DFT results

| Formula | Symmetry | Theory | Result |
|---|---|---|---|
| CaMgPt2P2 | Pmc21 | r2SCAN meta-GGA | Mg quadrupolar coupling constant CQ (absolute value) 3.79 MHz; maximum magnesium nuclear quadrupole resonance (NQR) frequency 1.08 MHz |
| monoclinic Ba2Pd6GeSb | C2/m | r2SCAN meta-GGA | Ge quadrupolar coupling constant CQ (absolute value) 55.8 MHz; maximum germanium nuclear quadrupole resonance (NQR) frequency 9.19 MHz; EFG tensor eigenvalue Vzz for Sb 8.29 ×10²¹ V/m²; EFG asymmetry (Sb) 0.56; Sb quadrupolar coupling constant CQ (absolute value) 109 MHz; maximum antimony nuclear quadrupole resonance (NQR) frequency 31.0 MHz |
| Mg14ZrGa | Amm2 | r2SCAN meta-GGA | Ga quadrupolar coupling constant CQ (absolute value) 35.6 MHz; maximum gallium nuclear quadrupole resonance (NQR) frequency 17.8 MHz |
| anatase HfO2 | - | r2SCAN meta-GGA | O quadrupolar coupling constant CQ (absolute value) 0.357 MHz; maximum oxygen nuclear quadrupole resonance (NQR) frequency 0.101 MHz |
| orthorhombic Ba2MnThSe5 | Cmc21 | r2SCAN+rVV10 | Th quadrupolar coupling constant CQ (absolute value) 1308 MHz; maximum thorium nuclear quadrupole resonance (NQR) frequency 361 MHz |
| monoclinic BaBOF3 | P21/c | r2SCAN meta-GGA | B quadrupolar coupling constant CQ (absolute value) 1.10 MHz; maximum boron nuclear quadrupole resonance (NQR) frequency 0.594 MHz; EFG tensor eigenvalue Vzz for O 9.67 ×10²¹ V/m²; EFG asymmetry (O) 0.49; O quadrupolar coupling constant CQ (absolute value) 5.99 MHz; maximum oxygen nuclear quadrupole resonance (NQR) frequency 1.72 MHz |
| tetragonal SrIrGe | P4/nmm | r2SCAN+rVV10 | Ge quadrupolar coupling constant CQ (absolute value) 2.64 MHz; maximum germanium nuclear quadrupole resonance (NQR) frequency 0.440 MHz |
| monoclinic NaGaGe2O6 | C2/c | r2SCAN meta-GGA | Ga quadrupolar coupling constant CQ (absolute value) 6.66 MHz; maximum gallium nuclear quadrupole resonance (NQR) frequency 3.35 MHz; EFG tensor eigenvalue Vzz for Ge -6.50 ×10²¹ V/m²; EFG asymmetry (Ge) 0.35; Ge quadrupolar coupling constant CQ (absolute value) 30.8 MHz; maximum germanium nuclear quadrupole resonance (NQR) frequency 5.08 MHz |